First-principles data

Formula, System, Functional, Remark, Mean energy of the third-lowest majority-spin Ti d conduction-band level relative to the VBM [eV], Bottom of the third-lowest majority-spin Ti d level in the conduction band (above the valence band edge) [eV], Top of the third-lowest majority-spin Ti d level in the conduction band (above the valence band edge) [eV], Occupation of the third-lowest majority-spin Ti d level in the CB [%], Share on Ti of the third-lowest majority-spin Ti d level in the conduction band [%]
Zn2SnO4 (P4122) with Ti on 12.5% of the Zn sites (3.1×10²¹ cm⁻³), "periodic array of neutral dopants, site beside 6 O, at the undoped r2SCAN lattice, no spin-orbit coupling", TASK on r2SCAN geometries, "not checked against measurements; dopant states pin the Fermi level, so the carrier count is an estimate; the valence band edge is ill-defined", 4.69, 4.33, 5.04, 3, 76